gas-phase reaction Si(NSi2H6)(OMe)3 → Si(OMe)3 + NSi2H6, NSi2H6: disilylamido by a collision-limit estimate on r²SCAN-D4//PBE0-D3(BJ) (remark: not checked against measurements) → common logarithm of an upper bound on the high-pressure-limit rate constant in s⁻¹ at 200 °C -32.2, common logarithm of an upper bound on the high-pressure-limit rate constant in s⁻¹ at 300 °C -23.1, common logarithm of an upper bound on the high-pressure-limit rate constant in s⁻¹ at 400 °C -16.6
atomic H adsorbed on bare θ-TaN(0001), ending in Ta, areal density of adsorbates: 1.12 nm⁻² by RPA@PBEsol//r²SCAN+rVV10 (remark: not checked against measurements; the surface is metastable, as it has a lower form) → binding energy to the surface (negative if bound) -3.66 eV
amorphous Al2O3 with 7.2 OH per nm², reaction [C6H6N]* + WCl5 → Cl* + [C6H6N]WCl4 at a full inhibitor layer of aniline (bound by aniline + OH* → C6H6N* + H2O; 4.5 per nm²), 1.11 nm² cell, gas at 10 Pa by transition-state theory on r²SCAN+rVV10 (remark: not checked against measurements; one patch of a glass that a learned potential made; the slab has a lower form; the top may be a constrained point on the way into the layer; with estimated vibrations) → log₁₀ of the net reaction rate per surface site (s⁻¹) at 250 °C, side reactions ignored -20.9, log₁₀ of the net reaction rate per surface site (s⁻¹) at 400 °C, side reactions ignored -16.5, log₁₀ of the net reaction rate per surface site (s⁻¹) at 550 °C, side reactions ignored -13.7
TaI4(a) → TaI3(a) + I(a) on the Si-terminated (10-12) face of TaSi2 by r²SCAN+rVV10//rev-vdW-DF2 (remark: the same calculation in rev-vdW-DF2 missed its lab check) → transition-state energy relative to the adsorbed reactant 0.01 eV
gas-phase negative ion formation via e⁻ + VOF → VO + F⁻ by PBE0-D3(BJ)//ωB97X-D3(BJ) (remark: not checked against measurements) → thermochemical threshold at 0 K 2.25 eV
F on O's site in amorphous In2O3, at an O site originally bonded to In at 2.05 Å, In at 2.11 Å, In at 2.20 Å, In at 2.23 Å by HISS (remark: a learned potential made the glass; not checked against measurements; one site in one model) → energy of the oxygen vacancy filling reaction with half a molecule of F2 (defect charge 0 unfilled and +1 filled, Fermi level at the conduction band minimum, negative if favoured) -4.94 eV, energy of the oxygen vacancy filling reaction with half a molecule of F2 (defect charge +2 unfilled and +1 filled, Fermi level at the conduction band minimum, negative if favoured) -5.31 eV
molybdenum silicide (MoSi2) (space group No. 139), Ag hopping between interstitial positions by RPBE on r²SCAN geometries (remark: not checked against measurements; may not be converged with the cell's size) → highest saddle-point energy along the Ag diffusion path relative to bulk Ag 8.78 eV
amorphous In-Ga-Zn oxide (In:Ga:Zn = 1:3:2), O atom (bonded to 1 In, 1 Ga and 1 Zn at 1.80 to 2.19 Å), defect-free, quenched sample 2 by LAK on r²SCAN geometries (remark: such values missed their lab check; a learned potential made the glass) → C_Q(¹⁷O) 4.77 MHz
a-InGaZnO4 cooled at a rate of 3 × 10¹² K/s, O atom (bonded to 2 In and 1 Ga; 3.22 Å from the defect) at an O vacancy (charge +2; the missing O was bonded to 2 In and 1 Ga; nearest metals In at 2.5 Å, In at 2.6 Å, Ga at 2.6 Å, Ga at 3.2 Å and Zn at 3.2 Å) by HSE06 on r²SCAN geometries (remark: such values missed their lab check; a learned potential made the glass) → C_Q(¹⁷O) 5.09 MHz
bare β-Si3N4(0001), reaction Si2Cl6 → SiCl3* + SiCl3* (dissociative adsorption; SiCl3 = trichlorosilyl), periodic cell with a 1.50 nm² cross section by transition-state theory on HSE06-D3(BJ)//r²SCAN+rVV10 (remark: r2SCAN+rVV10 missed its lab check on barriers) → log10 of the rate constant (s⁻¹) for reaction from the adsorbed state at 100 °C -13.1, log10 of the rate constant (s⁻¹) for reaction from the adsorbed state at 200 °C -7.5, log10 of the rate constant (s⁻¹) for reaction from the adsorbed state at 300 °C -3.9, log10 of the rate constant (s⁻¹) for reaction from the adsorbed state at 400 °C -1.3
wurtzite ZnO (space group P63mc), N on O's site, charge -1, C3v symmetry, local vibrational mode: the highest of 3, 2-fold degenerate by RPBE at r²SCAN's lattice (remark: its lab check passed, but had no case like this) → ω_harm 642 cm-1
Si(100)-(2×1), with one Cl on each dimer atom, reacted MoO2Cl2 (turned into Cl3MoO2 (with Cl from the slab, on Si)), coverage 0.85 per nm² by r²SCAN on r²SCAN+rVV10 geometries (remark: other products may be lower) → change in vacuum level on adsorption (after minus before) 0.06 eV
o-Hf0.75Zr0.25O2 (Pca2₁, polar) with 4.69% of O sites vacant and uncompensated, stress-free, one Hf24Zr8O61 SQS, monodomain, 1 = long axis, 3 = polarization direction with fluorite as the nonpolar reference by PBEsol (remark: not checked against measurements) → piezoelectric tensor component d33 -3.6 pm/V, piezoelectric tensor component d31 -1.4 pm/V, piezoelectric tensor component d32 -2.0 pm/V, piezoelectric tensor component d15 -2.0 pm/V, piezoelectric tensor component d24 8.0 pm/V, film piezoelectric modulus d33,f under substrate clamping, along c -4.80 pm/V
copper oxide (Cu2O) (space group No. 224), substitutional Si on the O site (SiO) by r2SCAN → Bader charge of the Si atom in charge state +2 0.44 e, Bader charge of the Si atom in charge state +1 0.31 e, Bader charge of the Si atom in charge state 0 1.36 e, Bader charge of the Si atom in charge state -1 0.49 e, Bader charge of the Si atom in charge state -2 0.50 e
m-HfO2, H–Al complex (H_{i}–Al_{Hf}), charge +1, spin 1/2, about C1 symmetry, nucleus: Hf with 7 O at 2.03 to 2.20 Å, 2.2 Å from the atom with the most spin by r²SCAN on HSE06 geometries (remark: a lower, rearranged state exists; the isotropic part lacks core polarization) → isotropic component of the ¹⁷⁷Hf hyperfine tensor -15.3 MHz, dipolar ¹⁷⁷Hf hyperfine coupling constant T (A∥ = a_iso + 2T) -0.66 MHz
GaAl7N8 (space group Cm), interstitial Mo, an ordered alloy, with the pure elements as reservoirs by rev-vdW-DF2 with HSE06 band edges (remark: a lower state may be missing; not checked against measurements) → defect formation energy with EF halfway between the VBM and CBM 8.93 eV, energetically most favorable charge state, Fermi level halfway between VBM and CBM 1 e
rhombohedral-stacked MoS2 bilayer in the AbA BcB configuration, under +1% biaxial strain, stacking listed bottom to top, anions in uppercase by rev-vdW-DF2 (remark: not checked against measurements) → ΔV (top vacuum − bottom vacuum) -66.8 mV, interlayer shear mode (SM) frequency for rigid layers 23.0 cm-1, interlayer breathing mode of rigid layers 37.5 cm-1, VB splitting at K (top two bands) 72 meV, electrostatic potential offset Δφ of the upper layer relative to the lower (averaged over atomic positions) -64.9 mV
adsorbate-free Ru(0001) against model SiOCH (methylated a-SiO2, 2.8 Si-bound CH3 and 1.4 OH per square nanometre), initial uptake of bis(ethylcyclopentadienyl)ruthenium after the inhibitor butanal (100 Pa; a layer with a one-molecule gap in each cell wherever it stays), precursor supplied at 10 Pa by transition-state theory on r²SCAN+rVV10 (no better than guessing on published processes) (remark: this method missed its lab check on sticking probabilities; first steps on ideal surfaces, not a film's selectivity; one patch of a glass that a learned potential made; the limits are for a further step that takes 1 s or no time; the slab may have a lower form; this approach missed its lab check on selectivity; uptake on Ru(0001) may be too high; uptake on SiOCH may be too high) → lower limit of log10 of the uptake-rate ratio Ru(0001)/SiOCH at 150 °C 18.8, upper limit of log10(R_Ru(0001)/R_SiOCH) for uptake at 150 °C 22.8
isolated Mn atom on suspended single-layer h-BN containing a hexavacancy (one hexagonal ring removed) by HSE06+rVV10 on r²SCAN+rVV10 geometries (remark: the same calculation in r2SCAN+rVV10 missed its lab check) → E_ads at the most favorable site, referenced to the isolated atom, positive for binding 4.62 eV, energy of the most strongly bound site measured from the adatom state on the pristine sheet -4.44 eV
alpha-Ga2O3 (space group No. 167), substitutional As on the O site (AsO) by r2SCAN → As–O nearest-neighbour bond length for charge +1 1.92 angstrom, As off-site displacement, q = +1 0.73 angstrom, As–Ga nearest-neighbour bond length for charge -1 2.18 angstrom, As off-site displacement, q = -1 0.11 angstrom
substitutional S on the Sc site at the Al3Sc(111)/Ti(0001) coincidence interface, most stable site, one solute atom per 0.87 nm², matched at 1:4 surface cells, rotated by 0°, Ti strained by -1.6% and -1.6% by r2SCAN (remark: an idealized interface, with no sites tried inside the Ti) → solute-to-nearest-Ti distance for the S solute 2.41 angstrom, solute-to-nearest-Al distance for the S solute 2.94 angstrom, on-site moment of the S solute by Hirshfeld population analysis 0.00 μB, S solute Voronoi volume 16.5 Å^3
neutral Co atom interacting with a neutral Xe atom in vacuum, b = 0 trajectory on the lowest electronic state found, as a function of relative translational energy by scalar-relativistic r²SCAN (remark: not checked against measurements; r2SCAN's free Co atom has a configuration that isn't the lowest in CCSD(T)) → closest-approach distance at 1 eV 2.162 angstrom, closest-approach distance at 3 eV 1.917 angstrom, closest-approach distance at 10 eV 1.636 angstrom, closest-approach distance at 30 eV 1.382 angstrom, closest-approach distance at 100 eV 1.099 angstrom
a vacancy of Sn in free-standing monolayer SnS (puckered) by HSE06 (remark: an unsure charge correction; such values missed their lab check) → E(2+/0) - E_VBM 0.18 eV, E_CBM - E(2+/0) 2.05 eV, ε(+2/0) vs. vacuum -5.03 eV
clean Co(0001), reaction Hf(NMe2)4 → C8H23HfN4* + H* (by C-H scission; Hf(NMe2)4 = tetrakis(dimethylamido)hafnium) at a full inhibitor layer of 3-hexyne (bound by hexyne → C6H9* + ½ H2; 3.4 per nm²), lateral cell area: 1.47 nm² by r²SCAN+rVV10 → TS bond length of the reacting C–H pair 1.81 angstrom, TS bond length of the reacting H–Co pair 1.78 angstrom, TS bond length of the reacting C–Co pair 3.04 angstrom